DFT results

r2SCAN meta-GGA gives V-doped Ge (Fd-3m, 6.8×10²⁰ cm⁻³, 1.56 at.% substitutional V) (periodic array of neutral dopants, at the undoped r2SCAN lattice, no spin-orbit coupling, conduction band edge taken at L) (remark: not checked against measurements) an energy shift of the lowest minority-spin split CBM level relative to the undoped host of -0.019 eV, a minority-spin spectral weight of the lowest CBM sublevel of 7 %, a shift of the second-lowest minority-spin CBM-derived level upon doping of 0.069 eV, a spectral weight of the second-lowest-energy component of the split conduction band minimum in the minority-spin channel of 69 %, a change on doping of the energy of the third-lowest level split off the conduction band edge, minority-spin channel of 0.345 eV and a spectral weight of the third-lowest level into which the conduction band edge splits, minority spin of 10 %.
RPBE//rev-vdW-DF2 predicts that the SiHCl<sub>3</sub>* → SiCl<sub>3</sub>* + H* step on a NiSi(111) slab with Ni/Si termination and 1.9 Me-amd per nm² already adsorbed (1.54 nm² cell, Me-amd: N,N'-dimethylacetamidinate) (remark: the layer rearranges into a higher form than its reference, and a lower one may exist; the search may have missed a lower arrangement of the layer; the clean surface's cell may differ in width) has a coverage-induced shift of the transition-state energy from its clean-surface value, both relative to the gas phase of -0.26 eV.
ωB97M-V/SMD//B3LYP-D4 with 12 explicit outer waters predicts that [Cu(H<sub>2</sub>PO<sub>4</sub>)<sub>3</sub>(H<sub>2</sub>O)<sub>2</sub>]⁻(aq) (square pyramidal, doublet, ligand bound by 3 phosphoryl O, protonated at phosphoryl O ×6; ligand, in any protonation state: phosphate) (remark: a species may have a lower form) has a total intrinsic atomic orbital (IAO) charge on the outer waters of 0.07 e.
r2SCAN+rVV10 gives the reaction I* + H* → HI(g) (recombinative desorption) at two bonded surface atoms (Si-I and Ge-H) on otherwise hydrogen-terminated Si(110) surface (1.25 nm² cell) (remark: the saddle may be that of another motion) a ZPE correction to the forward activation energy of -0.08 eV.